{"compound": "lutetium tantalate (LuTaO4)", "space_group": "I-4m2", "method": "PBEsol", "hole mass (harmonic mean over directions) [m_e]": 2.829, "shear modulus (Hill average) [GPa]": 44.99, "Young's modulus (Hill average) [GPa]": 124.6, "elastic constant C11 [GPa]": 378.6, "elastic constant C12 [GPa]": 98.34}